DFT results

With r2SCAN+rVV10, we obtain for an As substitutional on Se (As_Se) (next to 3 Pt) in HfPtS2Se2 (space group P3m1) (site fraction 1/8) (remark: doubtful: the moment doesn't fit the electron count, so bands are partly filled on this k-mesh) a total spin moment ms of the cell of 0.889 μ_B and a maximum site-projected spin moment of 0.156 μ_B. With optB88-vdW, we obtain for a Sb substitutional on S (Sb_S) (site 1 of 4) in Mg2Pb5S7 (space group C2/m) (site fraction 1/21) (remark: doubtful) a total spin moment ms of the cell of 0.421 μ_B and a maximum site-projected spin moment of 0.131 μ_B.